Simulation summary

When the YNiSi2(100) surface in Cmcm (top layer YNiSi2, then YNiSi2) is calculated with DFT (r2SCAN), the γ_surf is 1.7 J m⁻².
When the Ba4ZrN4(-113) surface in P-1 (top layer BaN, then Ba2ZrN2, BaN and BaN) is calculated with DFT (r2SCAN), the γ_surf is 0.7 J m⁻².
When the strontium titanate(11-1) surface in P21/m (top layer O, then 2 O) is calculated with DFT (r2SCAN), the γ_surf is 0.6 J m⁻².
When the (100) surface of PdPtAgZn in P4mm (ending in half a plane of PdPt over AgZn) is calculated with DFT (r2SCAN), the γ_surf is 1.6 J m⁻².
When the 1T-zirconium diselenide(0001) surface in P-3m1 (top layer Se, then Zr) is calculated with r2SCAN+rVV10, the γ_surf is 0.2 J m⁻².
When the TmAu3(010) surface in Pmmn (top layer a half-occupied layer of Au, then TmAu) is calculated with DFT (r2SCAN), the γ_surf is 1.1 J m⁻².
When the CuGa3As2Te2(001) surface in P-4m2 (top layer a half-occupied layer of Cu, then Te) is calculated with r2SCAN+rVV10, the γ_surf is 0.6 J m⁻².
We ran DFT (r2SCAN) on the FeSb2O6(001) surface in P42/mnm (top layer a half-occupied layer of FeO2, then SbO2) and found that its γ_surf is 0.9 J m⁻².
When the Pd3S(112) surface in Cmcm (top layer Pd, then S, Pd and 2 Pd) is calculated with DFT (r2SCAN), the γ_surf is 1.0 J m⁻².
We ran r2SCAN+rVV10 on the C10H10N8Ni(110) surface in P-1 (top layer H, then a half-occupied layer of C6H4N6, C, HN, C, H, Ni, H, N, CHN, H, CH, C3HN2, C3HN2, CH, H, CHN, N, H, Ni, H, C, HN, C, H, C6H4N6, H, C and N) and found that its γ_surf is 0.3 J m⁻².
When the Y5Si3C(0001) surface in P63/mcm (top layer a half-occupied layer of Y2C, then Y3Si3) is calculated with DFT (r2SCAN), the γ_surf is 1.1 J m⁻².
When the silver zinc phosphate(010) surface in P21/c (top layer ZnO2, then O) is calculated with DFT (r2SCAN), the γ_surf is 0.6 J m⁻².
When the (001) surface of Y6P2Se3S in C2/m (ending in half a plane of S over Y) is calculated with DFT (r2SCAN), the γ_surf is 1.1 J m⁻².
When the Sr2CoN2(101) surface in I4/mmm (top layer Sr, then N) is calculated with DFT (r2SCAN), the γ_surf is 1.1 J m⁻².
We ran r2SCAN+rVV10 on the (10-12) surface of SrCd2As2 in P-3m1 (ending in half a plane of Sr over Cd) and found that its γ_surf is 0.8 J m⁻².
We ran DFT (r2SCAN) on the (100) surface of CoRu in Pmma (ending in CoRu over CoRu) and found that its γ_surf is 2.4 J m⁻².
When the CsK2Sc(PO4)2(01-11) surface in P-3m1 (top layer a half-occupied layer of CsO2, then K) is calculated with DFT (r2SCAN), the γ_surf is 0.6 J m⁻².
We ran DFT (r2SCAN) on the α-potassium erbium tungstate(001) surface (top layer O, then O, O and O) and found that its γ_surf is 0.8 J m⁻².
When the bct protactinium(110) surface (top layer Pa, then Pa) is calculated with DFT (r2SCAN), the γ_surf is 1.5 J m⁻².
We ran DFT (r2SCAN) on the alpha-zinc phosphate(001) surface in C2/c (top layer ZnO, then O) and found that its γ_surf is 0.5 J m⁻².
We ran r2SCAN+rVV10 on the SrCa8Sb6(0001) surface in R-3 (top layer 3 Ca, then 3 Sb) and found that its γ_surf is 0.6 J m⁻².
When the Pd4Ge(110) surface in Cmmm (top layer Pd, then Pd and Ge) is calculated with DFT (r2SCAN), the γ_surf is 1.3 J m⁻².
We ran DFT (r2SCAN) on the (100) surface of MnCoGa2 in P4/mmm (ending in half a plane of Ga over MnCo) and found that its γ_surf is 1.8 J m⁻².
When the CsUVO6(100) surface in P21/c (top layer Cs, then O) is calculated with DFT (r2SCAN), the γ_surf is 0.2 J m⁻².
We ran r2SCAN+rVV10 on the K6ZnBi5(011) surface in Pmmn (top layer KBi, then K) and found that its γ_surf is 0.3 J m⁻².
We ran r2SCAN+rVV10 on the La2TeS2(0001) surface in P-3m1 (top layer S, then La) and found that its γ_surf is 0.6 J m⁻².
We ran r2SCAN+U on the ZnMnSi2O6(010) surface in C2/c (top layer Zn (out of ZnO2), then 2 O (out of ZnO2) and Mn) and found that its γ_surf is 0.9 J m⁻².
When the InAs2Se6(001) surface in C2/c (top layer AsSe, then Se) is calculated with r2SCAN+rVV10, the γ_surf is 0.1 J m⁻².
We ran r2SCAN+U on the TaVO4(010) surface in P2/c (top layer 2 O, then V) and found that its γ_surf is 1.3 J m⁻².
When the Hf2CN(10-11) surface in R-3m (top layer a half-occupied layer of N, then Hf) is calculated with DFT (r2SCAN), the γ_surf is 2.7 J m⁻².
We ran r2SCAN+U on the (001) surface of Bi2InCrO6 in P21/c (ending in BiO over O) and found that its γ_surf is 1.1 J m⁻².
When the (110) surface of Ca3Tl in Fm-3m (ending in Ca3Tl over Ca3Tl) is calculated with DFT (r2SCAN), the γ_surf is 0.4 J m⁻².